Computed values

1. atomic O adsorbed on Ir(111) precovered with 1.9 (MeCp) per nm², 1.61 nm² surface supercell: r2SCAN+rVV10//rev-vdW-DF2 (remark: the same calculation in rev-vdW-DF2 missed its lab check on clean surfaces) ΔEf [H2O(g)/H2(g) reference] 0.37 eV
2. CH3CH(CH2)NC(CH2)N adsorbed on Ni/Si-terminated NiSi(111): rev-vdW-DF2 (remark: this method missed its lab check) formation energy relative to CH4(g), NH3(g) and H2(g) 3.59 eV
3. surface-bound Al(CH3)2 on aluminum-terminated RuAl(100): RPBE//rev-vdW-DF2 (remark: the same calculation in rev-vdW-DF2 missed its lab check) formation energy with Al(s), CH4(g) and H2(g) as reference states 1.46 eV
4. surface-bound CH3CCHCCH3 on aluminum-terminated θ-CuAl2(001): r2SCAN+rVV10//rev-vdW-DF2 (remark: the same calculation in rev-vdW-DF2 missed its lab check) ΔEf [CH4(g)/H2(g) reference] 4.89 eV
5. N on O's site in amorphous In-Ga-Zn oxide (In:Ga:Zn = 3:1:1), at an O site originally bonded to In at 2.10 Å, In at 2.18 Å, In at 2.23 Å, In at 2.40 Å, Fermi level at the conduction band minimum, against ½N2 and ½O2: DD-PBE0 (remark: a learned potential made the glass; not checked against measurements, and a related check on crystals missed; a single hole may be bound too weakly; one site in one model) formation energy in charge state 0 4.86 eV
6. O interstitial in amorphous InGaZnO4, at a site where it rests at charge 0 as a peroxide ion, with O bonded to In at 2.15 Å, Ga at 2.20 Å, In at 2.30 Å, and O bonded to Ga at 1.95 Å, Zn at 2.13 Å, Fermi level at the conduction band minimum, against ½O2: DD-PBE0 (remark: a learned potential made the glass; not checked against measurements, and a related check on crystals missed; one site in one model; includes a lasting rearrangement of the glass) formation energy in charge state -2 -1.30 eV
7. O-vacancy center near the interface of a nitrided SiO2 gate dielectric on polar-oriented 4H-SiC, 0.9 Å into the amorphous SiO2 from interface 1, the Si face, (0001), of 4H-SiC against nitrided SiO2, at a site bonded to 2 Si, Fermi level at the VBM of 4H-SiC, against O2 molecules: HISS (remark: one site in one model; not checked against measurements) defect formation energy in charge state +2 4.53 eV, defect formation energy in charge state +1 5.33 eV, defect formation energy in charge state 0 5.68 eV
8. CN-precovered Rh(111) (2.0 CN per nm²) with adsorbed CH, 1.01 nm² surface supercell: RPBE//rev-vdW-DF2 (remark: the same calculation in rev-vdW-DF2 missed its lab check on clean surfaces) ΔEf [CH4(g)/H2(g) reference] 1.03 eV, weakening of adsorption relative to the clean surface (positive if weaker) 0.01 eV
9. Ta(NH2)Br_ad on N-term. ε-TaN(10-11): r2SCAN+rVV10//rev-vdW-DF2 (remark: the same calculation in rev-vdW-DF2 missed its lab check) formation energy w.r.t. Ta(s) + HBr(g) + NH3(g) + H2(g) -3.54 eV
10. amorphous indium zinc oxide (In:Zn = 1:1 in atomic ratio) with interstitial oxygen, where the defect of charge 0 is a peroxide species, first O coordinated to Zn at 1.96 Å and In at 2.13 Å, second to Zn at 1.92 Å and In at 2.35 Å, EF at the bottom of the conduction band, with respect to 1/2 O2: HISS (remark: a learned potential made the glass; not checked against measurements, and a related check on crystals missed; one site in one model) formation energy in charge state 0 0.78 eV, formation energy in charge state -2 -1.33 eV
11. BHN(C(CH3)(NCH3))(CH3)/Co(0001): rev-vdW-DF2 (remark: this method missed its lab check) formation energy with BH3(g), NH3(g), CH4(g) and H2(g) as reference species 1.27 eV
12. CHNCH on Al/Ir-terminated IrAl(110): rev-vdW-DF2 (remark: this method missed its lab check) formation energy relative to CH4(g), NH3(g) and H2(g) 2.98 eV
13. CNH2_ads on ruthenium (10-15): optB88-vdW//rev-vdW-DF2 (remark: the same calculation in rev-vdW-DF2 missed its lab check) formation energy relative to CH4(g), NH3(g) and H2(g) 0.47 eV
14. substitutional N at the O site in a-InGaZnO with In:Ga:Zn = 2:3:1, mean over 3 sites with 1 In + 2 Ga + 1 Zn around the defect's anion, Fermi level at the conduction band minimum, against ½N2 and ½O2: HSE (remark: a learned potential made the glass; not checked against measurements, and a related check on crystals missed) formation energy in charge state -1 3.59 eV
15. interstitial O in amorphous In-Ga-Zn oxide (In:Ga:Zn = 1:3:6), at a site where it rests at charge 0 as a peroxide ion, with O bonded to Zn at 1.97 Å, In at 2.19 Å, and O bonded to Ga at 1.86 Å, Zn at 2.13 Å, Zn at 2.23 Å, Fermi level at the conduction band minimum, against ½O2: HSE06 (relaxed in HSE06) (remark: a learned potential made the glass; not checked against measurements, and a related check on crystals missed; one site in one model; a lower form of another sort isn't counted) formation energy in charge state -1 -0.38 eV
16. H interstitial near the amorphous SiO2/amorphous InGaZnO4 interface, host a-InGaZnO4, depth from interface 2: 4.0 Å, bonded neighbors: 1 O at q = +1, 1 Ga at q = -1, Fermi level: VBM of a-InGaZnO4, reservoir: H2 molecules: r²SCAN (remark: one site in one model; not checked against measurements) defect formation energy in charge state -1 3.20 eV